{"formula": "Cl/Si(001)-(2×1)", "case": "reaction GeCl2(g) + Cl* → GeCl3* (insertion in a surface bond) at a surface Ge atom next to Ge, 2.36 nm² surface cell", "xc": "transition-state theory on HSE06-D3(BJ)//r²SCAN+rVV10", "remark": "not checked against measurements", "decadic logarithm of the rate per available site in 1/s, from the gas phase over the barrier, at 1 Torr and 400 °C": -1.1, "decadic logarithm of the rate per available site in 1/s, from the gas phase over the barrier, at 1 Torr and 600 °C": -0.6, "decadic logarithm of the rate per available site in 1/s, from the gas phase over the barrier, at 1 Torr and 800 °C": -0.2, "decadic logarithm of the rate per available site in 1/s, from the gas phase over the barrier, at 1 Torr and 1000 °C": 0.1, "log10(k/s⁻¹) from the adsorbed state at 400 °C": 6.8, "log10(k/s⁻¹) from the adsorbed state at 600 °C": 7.9}
{"formula": "nitrogen substituting for oxygen in amorphous indium gallium zinc oxide (In:Ga:Zn = 5:1:6)", "case": "on a host O site, original nearest neighbours Zn (1.90 Å), Zn (1.93 Å) and In (2.09 Å)", "xc": "HSE06 (relaxed in HSE06)", "remark": "a learned potential made the glass; not checked against measurements, and a related check on crystals missed; the RPA puts such levels lower in energy; one site in one model", "(1−/1+) charge transition level below the CBM [eV]": 0.69}